First-principles data

CsCuS [Cmcm], (100) surface, 7.9 Å film by HSE06 -> surface energy σ 0.28 J m⁻²
In2AlF6 [C2/m], (010) surface, 14.5 Å film by SG4 (remark: doubtful) -> electron work function 5.48 eV
monoclinic La2MnNiO6(010), film thickness 10.8 Å by HSE06 -> maximum spin magnetic moment on a single atom 2.808 Bohr magnetons
intermetallic TiCo(100) [Pnma], film thickness 10.4 Å by MACE-MPA-0 (machine-learned potential) -> surface energy σ 2.29 J m⁻²
WMo2Ge4Si2(100) [Fmm2], film thickness 9.2 Å by MACE-MPA-0 (machine-learned potential) -> surface energy σ 1.40 J m⁻²
zirconium germanide Zr2Ge, slab model of the (100) surface, ca. 8 Å thick, outermost germanium exchanged for antimony by HSEsol -> calculated bandgap energy 0.00 eV
Ni5GeS2 [I4/mmm], S-site O, substitution level 1/8 by rVV10 -> energy of substitution 0.30 eV
Na5AuBr3Cl [Cm] by PET-MAD-S 1.6 (machine-learned potential) -> atomic volume 25.4 Å3/atom